DFT results

At the PET-MAD-S 1.6 (machine-learned potential) level, Sr2PdPtSn6 [Amm2] shows an isotropic shear modulus μ (Hill approximation) of 17.41 GPa, a Hill Young's modulus EH of 47.77 GPa, a highest zone-center phonon frequency of the computed cell of 193.7 1/cm, a ΔH_mix relative to SrPdSn3 (I4mm) and SrPtSn3 (I4mm) of 0.398 meV atom⁻¹, a νH of 0.372 and a polycrystalline longitudinal sound velocity of 3.379 km s⁻¹.
At the PET-OMAD-S (machine-learned potential) level, beta-PtO2 [Pnnm] shows an isotropic shear modulus μ (Hill approximation) of 98.70 GPa, a Hill Young's modulus EH of 257.5 GPa, a νH of 0.304, a polycrystalline longitudinal sound velocity of 5.443 km s⁻¹, a polycrystalline transverse sound velocity of 2.887 km s⁻¹ and a ΘD (elastic) of 437.1 K.
According to PET-OMAD-S (machine-learned potential), AuIn2 [Fm-3m] has an isotropic shear modulus μ (Hill approximation) of 15.24 GPa, a Hill Young's modulus EH of 42.53 GPa, an elastic stiffness coefficient c11 of 85.28 GPa, an elastic stiffness coefficient c12 of 58.81 GPa, an elastic stiffness coefficient c44 of 16.74 GPa and a νH of 0.395.
According to MACE-MPA-0 (machine-learned potential), CdHg2ZnS3Se [Pm, No. 6] has an isotropic shear modulus μ (Hill approximation) of 16.52 GPa, a Hill Young's modulus EH of 44.57 GPa, a highest zone-center phonon frequency of the computed cell of 270.2 1/cm, a ΔH_mix relative to Cd3ZnS3Se (Pm) and Hg3ZnS3Se (Pm) of 0.098 meV atom⁻¹, a νH of 0.349 and a polycrystalline longitudinal sound velocity of 3.429 km s⁻¹.
According to PET-OMat-S (machine-learned potential), LaAu4 [I4/mmm, No. 139] has an isotropic shear modulus μ (Hill approximation) of 13.24 GPa, a Hill Young's modulus EH of 37.96 GPa, an elastic stiffness coefficient c11 of 128.1 GPa, an elastic stiffness coefficient c12 of 89.32 GPa, an elastic stiffness coefficient c13 of 74.42 GPa and an elastic stiffness coefficient c33 of 127.1 GPa.
According to PET-OMAD-S (machine-learned potential), MgZnGe [F-43m, No. 216] has an isotropic shear modulus μ (Hill approximation) of 21.91 GPa, a Hill Young's modulus EH of 58.19 GPa, an elastic stiffness coefficient c11 of 76.28 GPa, an elastic stiffness coefficient c12 of 46.42 GPa, an elastic stiffness coefficient c44 of 28.34 GPa and a νH of 0.328.
According to PET-MAD-S 1.6 (machine-learned potential), InGa3PSb2As [Pmm2, No. 25] has an isotropic shear modulus μ (Hill approximation) of 32.22 GPa, a Hill Young's modulus EH of 80.92 GPa, a highest zone-center phonon frequency of the computed cell of 310.7 1/cm, a ΔH_mix relative to InGa3PAs3 (Pmm2) and InGa3PSb3 (Pmm2) of 28.83 meV atom⁻¹, a νH of 0.256 and a theoretical Vickers hardness (Hv, empirical model) of 4.865 GPa.
At the rVV10 level, As4O2Se3S [P1, No. 1] shows an isotropic shear modulus μ (Hill approximation) of 13.79 GPa, a Hill Young's modulus EH of 33.94 GPa, a highest zone-center phonon frequency of the computed cell of 658.9 1/cm and a νH of 0.230.
At the MACE-MPA-0 (machine-learned potential) level, Ga3AlSb3As [Cm, No. 8] shows an isotropic shear modulus μ (Hill approximation) of 26.88 GPa, a Hill Young's modulus EH of 68.58 GPa, a highest zone-center phonon frequency of the computed cell of 302.5 1/cm, a νH of 0.276, a theoretical Vickers hardness (Hv, empirical model) of 4.058 GPa and a polycrystalline longitudinal sound velocity of 4.174 km s⁻¹.
According to PET-OMat-S (machine-learned potential), Y2Ni4Si2AsP [Amm2, No. 38] has an isotropic shear modulus μ (Hill approximation) of 66.96 GPa, a Hill Young's modulus EH of 172.3 GPa, a highest zone-center phonon frequency of the computed cell of 393.5 1/cm, a ΔH_mix relative to YNi2SiP (I4mm) and YNi2SiAs (I4mm) of -0.004 meV atom⁻¹, a νH of 0.286 and a polycrystalline longitudinal sound velocity of 5.921 km s⁻¹.
According to PET-MAD-S 1.6+D3(BJ) (machine-learned potential), Li2CaMgBr6 [R3, No. 146] has an isotropic shear modulus μ (Hill approximation) of 15.97 GPa, a Hill Young's modulus EH of 39.62 GPa, an elastic stiffness coefficient c11 of 45.26 GPa, an elastic stiffness coefficient c12 of 15.85 GPa, an elastic stiffness coefficient c13 of 13.55 GPa and an elastic stiffness coefficient c33 of 53.00 GPa.
According to MACE-MPA-0 (machine-learned potential), Rb2GeClBr3 [Immm] has an isotropic shear modulus μ (Hill approximation) of 7.32 GPa, a Hill Young's modulus EH of 19.06 GPa, a νH of 0.301, a polycrystalline longitudinal sound velocity of 2.786 km s⁻¹, a polycrystalline transverse sound velocity of 1.487 km s⁻¹ and a ΘD (elastic) of 148.2 K.
At the PET-OMat-S (machine-learned potential) level, Hf2MoSb [P4/mmm, No. 123] shows an isotropic shear modulus μ (Hill approximation) of 48.15 GPa, a Hill Young's modulus EH of 128.9 GPa, an elastic stiffness coefficient c11 of 209.5 GPa, an elastic stiffness coefficient c12 of 106.8 GPa, an elastic stiffness coefficient c13 of 87.80 GPa and an elastic stiffness coefficient c33 of 218.2 GPa.
According to MACE-MPA-0 (machine-learned potential), Hf4ZnC2P [P-6m2] has an isotropic shear modulus μ (Hill approximation) of 82.86 GPa, a Hill Young's modulus EH of 203.8 GPa, an elastic stiffness coefficient c11 of 254.6 GPa, an elastic stiffness coefficient c12 of 90.29 GPa, an elastic stiffness coefficient c13 of 69.70 GPa and an elastic stiffness coefficient c33 of 181.9 GPa.
At the rVV10 level, Ti2IClBr4 [Pm, No. 6] shows an isotropic shear modulus μ (Hill approximation) of 8.67 GPa, a Hill Young's modulus EH of 22.18 GPa, a νH of 0.279 and a density of states within about 0.2 eV of the Fermi energy of 0.733 states/eV per atom.
According to DFT-PBEsol, Ba4SbICl4 [Cm, No. 8] has an isotropic shear modulus μ (Hill approximation) of 8.93 GPa, a Hill Young's modulus EH of 24.01 GPa, a highest zone-center phonon frequency of the computed cell of 187.6 1/cm, a νH of 0.344, a polycrystalline longitudinal sound velocity of 2.986 km s⁻¹ and a polycrystalline transverse sound velocity of 1.456 km s⁻¹.
According to PET-OMAD-S (machine-learned potential), AgAsO3 [C2/m, No. 12] has an isotropic shear modulus μ (Hill approximation) of 23.59 GPa, a Hill Young's modulus EH of 66.35 GPa, a νH of 0.406, a polycrystalline longitudinal sound velocity of 4.910 km s⁻¹, a polycrystalline transverse sound velocity of 1.949 km s⁻¹ and a ΘD (elastic) of 284.5 K.
According to DFT-r2SCAN, SiSnO4 [P2_1/c, No. 14] has an isotropic shear modulus μ (Hill approximation) of 142.8 GPa, a Hill Young's modulus EH of 358.3 GPa, a νH of 0.254, a polycrystalline longitudinal sound velocity of 8.527 km s⁻¹ and a polycrystalline transverse sound velocity of 4.896 km s⁻¹.
At the DFT-PBEsol level, BaZnAsH [P4/nmm, No. 129] shows an isotropic shear modulus μ (Hill approximation) of 27.48 GPa, a Hill Young's modulus EH of 68.98 GPa, an elastic stiffness coefficient c11 of 105.3 GPa, an elastic stiffness coefficient c12 of 21.67 GPa and an elastic stiffness coefficient c13 of 33.33 GPa.
According to PET-OMat-S+D3(BJ) (machine-learned potential), Ga8P3As4Sb [Pm, No. 6] has an isotropic shear modulus μ (Hill approximation) of 40.23 GPa, a Hill Young's modulus EH of 100.6 GPa, a νH of 0.251, a theoretical Vickers hardness (Hv, empirical model) of 6.074 GPa, a polycrystalline longitudinal sound velocity of 4.951 km s⁻¹ and a polycrystalline transverse sound velocity of 2.855 km s⁻¹.
According to SevenNet-0 (machine-learned potential), K4IBrCl2F4 [Amm2, No. 38] has an isotropic shear modulus μ (Hill approximation) of 3.90 GPa, a Hill Young's modulus EH of 10.85 GPa, a highest zone-center phonon frequency of the computed cell of 357.4 1/cm, a ΔH_mix relative to K2BrClF2 (I4mm) and K2IClF2 (I4mm) of -2.279 meV atom⁻¹, a νH of 0.392 and a polycrystalline longitudinal sound velocity of 2.807 km s⁻¹.
According to DFT-PBEsol, Li3LuAs2 [P-3m1, No. 164] has an isotropic shear modulus μ (Hill approximation) of 50.65 GPa, a Hill Young's modulus EH of 118.3 GPa, an elastic stiffness coefficient c11 of 136.1 GPa, an elastic stiffness coefficient c12 of 24.70 GPa, an elastic stiffness coefficient c13 of 23.13 GPa and an elastic stiffness coefficient c33 of 120.0 GPa.
At the PET-MAD-S 1.6 (machine-learned potential) level, Hf3NbAl2C2 [P3m1, No. 156] shows an isotropic shear modulus μ (Hill approximation) of 111.7 GPa, a Hill Young's modulus EH of 264.9 GPa, an elastic stiffness coefficient c11 of 291.3 GPa, an elastic stiffness coefficient c12 of 56.37 GPa, an elastic stiffness coefficient c13 of 81.65 GPa and an elastic stiffness coefficient c33 of 242.6 GPa.
According to MACE-MPA-0 (machine-learned potential), ZrIn6 [Fm-3m] has an isotropic shear modulus μ (Hill approximation) of 27.25 GPa, a Hill Young's modulus EH of 70.68 GPa, an elastic stiffness coefficient c11 of 87.12 GPa, an elastic stiffness coefficient c12 of 43.41 GPa, an elastic stiffness coefficient c44 of 31.58 GPa and a νH of 0.297.
According to Stillinger-Weber (force field), Cd2Hg3Te5 [R3m, No. 160] has an isotropic shear modulus μ (Hill approximation) of 16.51 GPa, a Hill Young's modulus EH of 43.85 GPa, an elastic stiffness coefficient c11 of 66.60 GPa, an elastic stiffness coefficient c12 of 31.52 GPa, an elastic stiffness coefficient c13 of 29.20 GPa and an elastic stiffness coefficient c33 of 68.77 GPa.
At the PET-MAD-S 1.6 (machine-learned potential) level, MgSc2B6 [P6/mmm] shows an isotropic shear modulus μ (Hill approximation) of 145.5 GPa, a Hill Young's modulus EH of 330.4 GPa, an elastic stiffness coefficient c11 of 389.0 GPa, an elastic stiffness coefficient c12 of 61.67 GPa, an elastic stiffness coefficient c13 of 35.44 GPa and an elastic stiffness coefficient c33 of 323.8 GPa.
According to PET-OMat-S (machine-learned potential), Ta4Pt [C2/m] has an isotropic shear modulus μ (Hill approximation) of 64.24 GPa, a Hill Young's modulus EH of 174.4 GPa, a highest zone-center phonon frequency of the computed cell of 179.6 1/cm, a νH of 0.357, a polycrystalline longitudinal sound velocity of 4.081 km s⁻¹ and a polycrystalline transverse sound velocity of 1.923 km s⁻¹.
According to MACE-MPA-0 (machine-learned potential), Pt2NiGa [P4/mmm, No. 123] has an isotropic shear modulus μ (Hill approximation) of 72.95 GPa, a Hill Young's modulus EH of 194.9 GPa, an elastic stiffness coefficient c11 of 277.9 GPa, an elastic stiffness coefficient c12 of 172.0 GPa, an elastic stiffness coefficient c13 of 161.5 GPa and an elastic stiffness coefficient c33 of 244.3 GPa.
According to PET-MAD-S 1.6 (machine-learned potential), Al5AsSb4 [R3m, No. 160] has an isotropic shear modulus μ (Hill approximation) of 28.84 GPa, a Hill Young's modulus EH of 73.34 GPa, an elastic stiffness coefficient c11 of 95.94 GPa, an elastic stiffness coefficient c12 of 34.11 GPa, an elastic stiffness coefficient c13 of 28.35 GPa and an elastic stiffness coefficient c33 of 108.7 GPa.
At the PET-OMat-S (machine-learned potential) level, Cd2Mg2S3Se [Pmm2, No. 25] shows an isotropic shear modulus μ (Hill approximation) of 17.46 GPa, a Hill Young's modulus EH of 47.07 GPa, a νH of 0.348, a polycrystalline longitudinal sound velocity of 4.524 km s⁻¹, a polycrystalline transverse sound velocity of 2.186 km s⁻¹ and a ΘD (elastic) of 248.6 K.
According to EAM (force field), AuCu4 [I4/m, No. 87] has an isotropic shear modulus μ (Hill approximation) of 19.07 GPa, a Hill Young's modulus EH of 53.88 GPa, an elastic stiffness coefficient c11 of 129.8 GPa, an elastic stiffness coefficient c12 of 85.81 GPa, an elastic stiffness coefficient c13 of 95.85 GPa and an elastic stiffness coefficient c33 of 114.2 GPa.
At the DFT-PBEsol level, In7P3AsSb3 [R3m, No. 160] shows an isotropic shear modulus μ (Hill approximation) of 23.67 GPa, a Hill Young's modulus EH of 61.68 GPa, an elastic stiffness coefficient c11 of 86.86 GPa, an elastic stiffness coefficient c12 of 37.13 GPa, an elastic stiffness coefficient c13 of 30.56 GPa and an elastic stiffness coefficient c33 of 98.59 GPa.